{"compound": "diamond (Fd-3m) with Al on 3.12% of the C sites (5.5×10²¹ cm⁻³)", "system": "periodic array of neutral dopants, at the undoped r2SCAN lattice", "method": "r²SCAN", "remark": "not checked against measurements", "calculated ΔE_g from dopant-induced strain only [eV]": -0.130}
{"compound": "H loss from Si3H8* to give SiH3SiH2SiH2* and H* on the Si-terminated (10-12) facet of TaSi2 already carrying 6.5 I adatoms per nm²", "system": "slab area 1.53 × 10⁻¹⁴ cm² per cell", "method": "rev-vdW-DF2", "remark": "this method missed its lab check on clean surfaces' barriers; the surface itself rearranges; an adsorbed state may be short-lived; the search may have missed a lower arrangement of the layer; the barrier may be far too high, as the top wasn't joined to the reactant; no saddle, as the path falls straight to the products; further bonds break past the saddle", "E_max(proposed path) − E(separately adsorbed products) [eV]": 1.03}
{"compound": "non-crystalline Ga-Zn oxide of metal composition Ga:Zn = 5:1", "system": "O atom (bonded to 2 Ga and 1 Zn; 1.94 Å from the defect) at interstitial H (charge -1; as a hydroxyl; nearest metals Ga at 2.5 Å, Zn at 2.5 Å, Ga at 2.6 Å, Ga at 2.7 Å and Ga at 2.9 Å)", "method": "LAK on r²SCAN geometries", "remark": "such values missed their lab check; a learned potential made the glass; metals trap two of the electrons", "¹⁷O NMR quadrupolar coupling parameter C_Q [MHz]": 4.75}
{"compound": "non-crystalline In-Ga oxide of metal composition In:Ga = 3:1", "system": "O atom (bonded to 1 In and 2 Ga; 3.88 Å from the defect) at an O vacancy holding one H (charge +1; as H on metal; the missing O was bonded to 3 In and 1 Ga; nearest metals Ga at 1.8 Å, In at 2.2 Å, In at 2.3 Å, In at 2.8 Å and Ga at 3.4 Å)", "method": "HSE06 on r²SCAN geometries", "remark": "such values missed their lab check; a learned potential made the glass", "¹⁷O NMR quadrupolar coupling parameter C_Q [MHz]": 4.82}
{"compound": "h-BN", "system": "Si–C complex (Si_B–C_N), at the measured lattice, charge 0, atom: Si with 1 C at 1.64 Å and 2 N at 1.64 Å, part of the defect", "method": "HSE06 ΔSCF on r²SCAN geometries", "remark": "such values missed their lab check; the frozen core may make Si's shifts 10 to 20% too large", "Si 2p core-level shift with respect to Si_B in the +1 charge state [eV]": -2.32}
{"compound": "SiCl3OCH(CH2N(CH3)2)(CH3)(ads) → dmap(ads) + SiCl3(ads) on NiSi(010) with Ni/Si termination (axes b < a < c)", "system": "dmap: 1-dimethylamino-2-propoxide", "method": "r²SCAN+rVV10//rev-vdW-DF2", "remark": "not checked against measurements; the surface itself rearranges", "energy of reaction with all species adsorbed separately [eV]": -1.10}
{"compound": "3C-SiC", "space_group": "No. 216", "system": "vacancy–P complex (V_C–P_Si), 3C polytype, charge 0, spin 1/2, about Cs symmetry, nucleus: Si with 3 C at 1.88 to 1.98 Å, 3.03 Å from the atom with the most spin, mean of 2 alike", "method": "DD-PBE0 on HSE06 geometries", "N↑ − N↓ in the atom's Voronoi cell [electrons]": 0.068}
{"compound": "gaseous Hf(tBu)Cl3", "system": "name: (tert-butyl)trichlorohafnium", "method": "binary-encounter-Bethe (BEB) theory on G0W0 levels//ωB97X-D3(BJ)", "remark": "not checked against measurements", "electron-impact total ionization cross section (TICS) at 10 eV [Å²]": 0.120, "electron-impact total ionization cross section (TICS) at 12 eV [Å²]": 0.448, "electron-impact total ionization cross section (TICS) at 15 eV [Å²]": 3.47, "electron-impact total ionization cross section (TICS) at 20 eV [Å²]": 9.83, "electron-impact total ionization cross section (TICS) at 30 eV [Å²]": 18.3, "electron-impact total ionization cross section (TICS) at 50 eV [Å²]": 24.9}
{"compound": "SiO2(101) (α-cristobalite, 4.9 single silanols/nm²)", "system": "band of the antisymmetric Hf-Cl stretch of Cl bonded to Hf (one mode per cell) at the reacting site after the step Zr-O-H* + HfCl4 → Zr-O-HfCl3* + HCl (earlier: ZrCl4 binds at O-H and loses Cl as HCl, then H2O replaces the grafted group's Cl with OH, releasing HCl (three times)), computational cell 1.6 nm² in area", "method": "PBEsol", "remark": "such values missed their lab check in r2SCAN+rVV10; the product may have lower forms; less sure, as it couples to atoms that were held", "harmonic vibrational wavenumber ν̃ [1/cm]": 304}
{"compound": "amorphous InGaZnO4 with 6.9 OH/nm²", "system": "band of the Ga-O stretch of OH bonded to Ga (mixed with the bend of OH bonded to two Zn; the lower in wavenumber of 2 such; one mode per cell), computational cell 1.2 nm² in area", "method": "r²SCAN+rVV10", "remark": "one small patch, and a learned potential made the glass", "participation of the named motion in the band [%]": 58}
{"compound": "AlN", "system": "vacancy–Zn complex (V_Al–Zn_Al), charge -1, spin 3/2, about Cs symmetry, nucleus: N with 2 Al at 1.83 to 1.84 Å and 1 Zn at 1.97 Å, with the most spin", "method": "DD-PBE0 on HSE06 geometries", "¹⁴N isotropic hyperfine coupling constant [MHz]": 10.4, "dipolar hyperfine coupling T of ¹⁴N (A∥ = A_iso + 2T) [MHz]": 11.9, "C_Q(¹⁴N) [MHz]": 5.24, "N↑ − N↓ in the atom's Voronoi cell [electrons]": 0.794}
{"compound": "dissociation of adsorbed SiCl3OH into adsorbed SiCl3 and OH on the Si-terminated (112) surface of tetragonal WSi2 carrying 12.9 O atoms per nm²", "system": "slab area 1.24 × 10⁻¹⁴ cm² per cell", "method": "harmonic transition-state theory on r²SCAN+rVV10//rev-vdW-DF2", "remark": "the same calculation in rev-vdW-DF2 missed its lab check on clean surfaces' barriers; the surface itself rearranges; it may split as it lands; may include a further rebuilding of the surface; only an estimate, as no saddle converged", "lg(k_fwd/s⁻¹) at 200 °C": -6.4, "lg(k_fwd/s⁻¹) at 300 °C": -2.9, "lg(k_fwd/s⁻¹) at 400 °C": -0.4}
{"compound": "germanium (100)-(2×1) with a single hydrogen on each dimer atom, after 4.7 H per nm² are replaced by chlorine", "system": "periodic surface cell, 1.28 nm² in area", "method": "r²SCAN+rVV10", "remark": "from a provisional projection", "initial-state average ICOHP of the back bonds to Ge left unbroken, for surface Ge that gains 1 added Cl neighbours [eV]": -5.08, "back-bond strength as mean ICOHP after modification, intact Ge–Ge bonds of surface Ge bonded to 1 added Cl [eV]": -5.01}
{"compound": "a-InGaZnO (In:Ga:Zn = 3:1:2)", "system": "O atom (bonded to 1 In, 1 Ga and 2 Zn; 3.33 Å from the defect) at interstitial H (charge +1; as a hydroxyl; nearest metals In at 2.4 Å, In at 2.4 Å, Ga at 2.4 Å, Zn at 2.6 Å and Zn at 3.2 Å)", "method": "r²SCAN", "remark": "such values missed their lab check; a learned potential made the glass", "¹⁷O NMR quadrupolar coupling parameter C_Q [MHz]": -2.08, "electric-field-gradient (EFG) asymmetry η": 0.09}
{"compound": "amorphous In-Ga-Zn oxide (In:Ga:Zn = 3:2:1)", "system": "Ga atom (bonded to 5 O at 1.85 to 2.07 Å), defect-free, quenched sample 7", "method": "r²SCAN with semicore states", "remark": "such values missed their lab check; a learned potential made the glass", "⁷¹Ga C_Q [MHz]": -29.5}
{"compound": "one Cl guest atom on free-standing monolayer 1H-MoS2 in which one S of the top face is swapped for O", "method": "transition-state theory on rev-vdW-DF2 on r²SCAN+rVV10 geometries", "remark": "not checked against measurements; bonds of the sheet break open; new bonds form within the sheet; the atom probably desorbs more easily than it passes; rough, by a factor of ten or more; no tunnelling", "log10 of the barrier-crossing rate through the sheet in s⁻¹, guest landed from above, 25 °C": -106.4, "log10 of the barrier-crossing rate through the sheet in s⁻¹, guest landed from above, 400 °C": -40.9}